Calculated properties

When a missing Si atom close to the Si₃N₄/Si(001) heterointerface (5.4 Å deep on the Si side of interface 1, 4 Si bonds at the site) is calculated with HSE06 hybrid DFT (remark: one site in one model; this method missed its lab check), the effective Hubbard correlation energy U of the defect at charge +1 is 0.00 eV, the effective Hubbard correlation energy U of the defect at charge 0 is 1.08 eV and the effective Hubbard correlation energy U of the defect at charge -1 is 0.16 eV.
When an ordered monolayer of the carboxylic acid C9H18O2 (R-COOH → RCOO* + ½ H2, R = octyl) on bare CoSi2(111), ending in a Si-Co-Si trilayer (molecules packed at 4.1 per nm², 2 to a cell) is calculated with rev-vdW-DF2 (remark: this kind of calculation missed its lab check; such changes were mostly too negative), the ΔΦ is -2.60 eV.